First-principles data

| Crystal | Space group | Case | Functional | Remark | Result |
|---|---|---|---|---|---|
| monoclinic Co3Pd4(112) | No. 12 | - | r²SCAN | on (112), C next to Co, H to Co and Pd | r²SCAN barrier height ΔE‡ for dissociating adsorbed CH4 1.09 eV; activation barrier Ea for dissociative adsorption of CH4(g) calculated with the r2SCAN functional 0.993 eV; r2SCAN transition-state energy for CH4 dissociation 0.99 eV |
| BaMg6Zn4 | P-6m2 | (10-10) surface | r²SCAN | on the Ba side of (10−10), C next to Ba, H to Ba and Zn | r²SCAN barrier height ΔE‡ for dissociating adsorbed CH4 1.23 eV; activation barrier Ea for dissociative adsorption of CH4(g) calculated with the r2SCAN functional 1.097 eV; r2SCAN transition-state energy for CH4 dissociation 1.10 eV |
| Mn3Pd7 | C2/m | (510) surface | r²SCAN | on (510), C next to Mn, H to Mn and Pd | r²SCAN barrier height ΔE‡ for dissociating adsorbed CH4 1.25 eV; activation barrier Ea for dissociative adsorption of CH4(g) calculated with the r2SCAN functional 1.142 eV; r2SCAN transition-state energy for CH4 dissociation 1.14 eV |
| YHgIn | P63mc | (10-12) surface | r²SCAN | on the In side of (10−12), C next to Y, H to Hg and Y | r²SCAN barrier height ΔE‡ for dissociating adsorbed CH4 1.16 eV; activation barrier Ea for dissociative adsorption of CH4(g) calculated with the r2SCAN functional 0.889 eV; r2SCAN transition-state energy for CH4 dissociation 0.89 eV |
| Ho2AuZn16 | R3m | (0001) surface | r²SCAN | on the HoZn3 side of (0001), C next to Ho, H to Ho and Zn | r²SCAN barrier height ΔE‡ for dissociating adsorbed CH4 1.32 eV; activation barrier Ea for dissociative adsorption of CH4(g) calculated with the r2SCAN functional 1.115 eV; r2SCAN transition-state energy for CH4 dissociation 1.12 eV |
| tetragonal Sc4TiCo5(110) | No. 123 | - | r²SCAN | on (110), C next to Co and Sc, H to Co | r²SCAN barrier height ΔE‡ for dissociating adsorbed CH4 0.62 eV; activation barrier Ea for dissociative adsorption of CH4(g) calculated with the r2SCAN functional 0.436 eV; r2SCAN transition-state energy for CH4 dissociation 0.44 eV |
| Y2Cu3 | Cmcm | (010) surface | r²SCAN | on (010), C next to Y, H to Cu and Y | r²SCAN barrier height ΔE‡ for dissociating adsorbed CH4 0.84 eV; activation barrier Ea for dissociative adsorption of CH4(g) calculated with the r2SCAN functional 0.724 eV; r2SCAN energy of CH4 fragments coadsorbed on neighboring sites -0.68 eV; r2SCAN transition-state energy for CH4 dissociation 0.72 eV |
| tetragonal KAgSn3(101) | No. 107 | - | r²SCAN | on the second side of (101), C next to Sn, H to Ag and Sn | r²SCAN barrier height ΔE‡ for dissociating adsorbed CH4 2.42 eV; activation barrier Ea for dissociative adsorption of CH4(g) calculated with the r2SCAN functional 2.309 eV; r2SCAN transition-state energy for CH4 dissociation 2.31 eV |
| hexagonal ScFeGe(11-21) | No. 189 | - | r²SCAN | on the FeGe side of (11−21), next to Fe and Sc | r²SCAN barrier height ΔE‡ for dissociating adsorbed CH4 0.77 eV; activation barrier Ea for dissociative adsorption of CH4(g) calculated with the r2SCAN functional 0.487 eV; r2SCAN energy of CH4 fragments coadsorbed on neighboring sites -1.45 eV; r2SCAN transition-state energy for CH4 dissociation 0.49 eV |
| ScCoSn | Pnma | (101) surface | r²SCAN | on (101), C next to Co and Sc, H to Co | r²SCAN barrier height ΔE‡ for dissociating adsorbed CH4 0.73 eV; activation barrier Ea for dissociative adsorption of CH4(g) calculated with the r2SCAN functional 0.506 eV; r2SCAN transition-state energy for CH4 dissociation 0.51 eV |
| MgCdPo2 | R3m | (11-20) surface | r²SCAN | on (11−20), C next to Cd, H to Cd and Po | r²SCAN barrier height ΔE‡ for dissociating adsorbed CH4 2.46 eV; activation barrier Ea for dissociative adsorption of CH4(g) calculated with the r2SCAN functional 2.354 eV; r2SCAN transition-state energy for CH4 dissociation 2.35 eV |
| orthorhombic ScGe2(111) | No. 63 | - | r²SCAN | on (111), C next to Sc, H to Ge and Sc | r²SCAN barrier height ΔE‡ for dissociating adsorbed CH4 1.49 eV; activation barrier Ea for dissociative adsorption of CH4(g) calculated with the r2SCAN functional 1.363 eV; r2SCAN transition-state energy for CH4 dissociation 1.36 eV |
| MoSi2-type TaNi2(110) | - | - | r²SCAN | on (110), next to Ta | r²SCAN barrier height ΔE‡ for dissociating adsorbed CH4 0.70 eV; activation barrier Ea for dissociative adsorption of CH4(g) calculated with the r2SCAN functional 0.501 eV; r2SCAN transition-state energy for CH4 dissociation 0.50 eV |
| tetragonal ordered CdTe0.2S0.8(100) | No. 119 | - | r²SCAN | on (100), C next to Cd, H to Cd and S | r²SCAN barrier height ΔE‡ for dissociating adsorbed CH4 2.11 eV; activation barrier Ea for dissociative adsorption of CH4(g) calculated with the r2SCAN functional 1.97 eV; r2SCAN transition-state energy for CH4 dissociation 1.97 eV |
| chalcopyrite ZnSnAs2(110) | No. 122 | - | r²SCAN | on (110), C next to Sn, H to As | r²SCAN barrier height ΔE‡ for dissociating adsorbed CH4 1.49 eV; activation barrier Ea for dissociative adsorption of CH4(g) calculated with the r2SCAN functional 1.402 eV; r2SCAN energy of CH4 fragments coadsorbed on neighboring sites -0.21 eV; r2SCAN transition-state energy for CH4 dissociation 1.40 eV |
| Heusler Pd2HfAl | Fm-3m | (110) surface | r²SCAN | on (110), C next to Hf, H to Hf and Pd | r²SCAN barrier height ΔE‡ for dissociating adsorbed CH4 0.70 eV; activation barrier Ea for dissociative adsorption of CH4(g) calculated with the r2SCAN functional 0.356 eV; r2SCAN energy of CH4 fragments coadsorbed on neighboring sites -0.45 eV; r2SCAN transition-state energy for CH4 dissociation 0.36 eV |
| monoclinic LiLa3Ge3(20-1) | No. 12 | - | r²SCAN | on (20−1), C next to La, H to Ge and La | r²SCAN barrier height ΔE‡ for dissociating adsorbed CH4 1.11 eV; activation barrier Ea for dissociative adsorption of CH4(g) calculated with the r2SCAN functional 0.925 eV; r2SCAN energy of CH4 fragments coadsorbed on neighboring sites 0.07 eV; r2SCAN transition-state energy for CH4 dissociation 0.93 eV |
| rhombohedral Li7NbO6(0001) | No. 146 | - | r²SCAN | on the second side of (0001), C next to Li, H to Li and O | r²SCAN barrier height ΔE‡ for dissociating adsorbed CH4 1.10 eV; activation barrier Ea for dissociative adsorption of CH4(g) calculated with the r2SCAN functional 0.996 eV; r2SCAN transition-state energy for CH4 dissociation 1.00 eV |
| hexagonal Cs6K3AlSb4(10-12) | No. 194 | - | r²SCAN | on (10−12), C next to Cs, H to Cs and Sb | r²SCAN barrier height ΔE‡ for dissociating adsorbed CH4 1.51 eV; activation barrier Ea for dissociative adsorption of CH4(g) calculated with the r2SCAN functional 1.431 eV; r2SCAN transition-state energy for CH4 dissociation 1.43 eV |
| tetragonal GdOs2Al2B(001) | No. 123 | - | r²SCAN | on (001), next to Gd | r²SCAN barrier height ΔE‡ for dissociating adsorbed CH4 0.77 eV; activation barrier Ea for dissociative adsorption of CH4(g) calculated with the r2SCAN functional 0.548 eV; r2SCAN transition-state energy for CH4 dissociation 0.55 eV |
| cubic LiPd7(111) | No. 225 | - | r²SCAN | on the LiPd3 side of (111), next to Pd | r²SCAN barrier height ΔE‡ for dissociating adsorbed CH4 0.77 eV; activation barrier Ea for dissociative adsorption of CH4(g) calculated with the r2SCAN functional 0.642 eV; r2SCAN energy of CH4 fragments coadsorbed on neighboring sites 0.07 eV; r2SCAN transition-state energy for CH4 dissociation 0.64 eV |
| monoclinic CsTeSe3(10-2) | No. 14 | - | r²SCAN | on (10−2), next to Se | r²SCAN barrier height ΔE‡ for dissociating adsorbed CH4 2.72 eV; activation barrier Ea for dissociative adsorption of CH4(g) calculated with the r2SCAN functional 2.635 eV; r2SCAN energy of CH4 fragments coadsorbed on neighboring sites 1.12 eV; r2SCAN transition-state energy for CH4 dissociation 2.63 eV |
| orthorhombic TaSn2(011) | No. 70 | - | r²SCAN | on (011), next to Ta | r²SCAN barrier height ΔE‡ for dissociating adsorbed CH4 0.88 eV; activation barrier Ea for dissociative adsorption of CH4(g) calculated with the r2SCAN functional 0.734 eV; r2SCAN energy of CH4 fragments coadsorbed on neighboring sites 0.24 eV; r2SCAN transition-state energy for CH4 dissociation 0.73 eV |
| tetragonal La2InO2(001) | No. 139 | - | r²SCAN | on (001), C next to La, H to In and La | r²SCAN barrier height ΔE‡ for dissociating adsorbed CH4 1.10 eV; activation barrier Ea for dissociative adsorption of CH4(g) calculated with the r2SCAN functional 0.862 eV; r2SCAN transition-state energy for CH4 dissociation 0.86 eV |
| rhombohedral Sr4RuO6(11-20) | No. 167 | - | r²SCAN | on (11−20), C next to Sr, H to O and Sr | r²SCAN barrier height ΔE‡ for dissociating adsorbed CH4 0.90 eV; activation barrier Ea for dissociative adsorption of CH4(g) calculated with the r2SCAN functional 0.718 eV; r2SCAN transition-state energy for CH4 dissociation 0.72 eV |
| D023 HfAl3(114) | No. 139 | - | r²SCAN | on (114), next to Hf | r²SCAN barrier height ΔE‡ for dissociating adsorbed CH4 1.01 eV; activation barrier Ea for dissociative adsorption of CH4(g) calculated with the r2SCAN functional 0.836 eV; r2SCAN transition-state energy for CH4 dissociation 0.84 eV |
| monoclinic Ag2HgSnTe3S(010) | No. 8 | - | r²SCAN | on (010), C next to Ag, H to Ag and Te | r²SCAN barrier height ΔE‡ for dissociating adsorbed CH4 2.21 eV; activation barrier Ea for dissociative adsorption of CH4(g) calculated with the r2SCAN functional 2.096 eV; r2SCAN transition-state energy for CH4 dissociation 2.10 eV |
| rhombohedral Nb3O(10-14) | No. 167 | - | r²SCAN | on (10−14), next to Nb | r²SCAN barrier height ΔE‡ for dissociating adsorbed CH4 0.27 eV; activation barrier Ea for dissociative adsorption of CH4(g) calculated with the r2SCAN functional 0.056 eV; r2SCAN energy of CH4 fragments coadsorbed on neighboring sites -1.27 eV; r2SCAN transition-state energy for CH4 dissociation 0.06 eV |
| chalcopyrite LiGaTe2(110) | No. 122 | - | r²SCAN | on (110), C next to Ga, H to Ga and Te | r²SCAN barrier height ΔE‡ for dissociating adsorbed CH4 1.88 eV; activation barrier Ea for dissociative adsorption of CH4(g) calculated with the r2SCAN functional 1.76 eV; r2SCAN transition-state energy for CH4 dissociation 1.76 eV |
| CaCu5-type YFe5(10-10) | No. 191 | - | r²SCAN | on the YFe side of (10−10), next to Fe | r²SCAN barrier height ΔE‡ for dissociating adsorbed CH4 0.91 eV; activation barrier Ea for dissociative adsorption of CH4(g) calculated with the r2SCAN functional 0.796 eV; r2SCAN transition-state energy for CH4 dissociation 0.80 eV |
| orthorhombic HfVAs(210) | No. 62 | - | r²SCAN | on (210), next to V | r²SCAN barrier height ΔE‡ for dissociating adsorbed CH4 0.60 eV; activation barrier Ea for dissociative adsorption of CH4(g) calculated with the r2SCAN functional 0.383 eV; r2SCAN transition-state energy for CH4 dissociation 0.38 eV |
| In4Se3S | P63mc | (11-20) surface | r²SCAN | on (11−20), C next to In, H to Se | r²SCAN barrier height ΔE‡ for dissociating adsorbed CH4 1.54 eV; activation barrier Ea for dissociative adsorption of CH4(g) calculated with the r2SCAN functional 1.372 eV; r2SCAN energy of CH4 fragments coadsorbed on neighboring sites 0.30 eV; r2SCAN transition-state energy for CH4 dissociation 1.37 eV |